crystal	symmetry	system	method	mean distance to the closest neighbouring atom [Å]	distance from silicon to the closest atom in its first coordination shell [Å]	d_max from Si to its first coordination shell [Å]
tetragonal Ge2Si	I-4m2	+1.5% shear strain between [001] and [110]	r²SCAN	2.405	2.398	2.415